1. bare W(110), reaction [C5H4N]* + HfI4 → I* + [C5H4N]HfI3* at a full inhibitor layer of pyridine (bound by pyridine → C5H4N* + ½ H2; 4.7 per nm²), less one molecule per cell,, 1.48 nm² cell, gas at 10 Pa: transition-state theory on r2SCAN+rVV10 (remark: not checked against measurements; from a constrained structure, not a true saddle; the top may be a constrained point on the way into the layer; with estimated vibrations) log10 of the net rate per site in s⁻¹ at 150 °C, ignoring competing reactions 1.6, log10 of the net rate per site in s⁻¹ at 250 °C, ignoring competing reactions 1.1, log10 of the net rate per site in s⁻¹ at 350 °C, ignoring competing reactions 0.3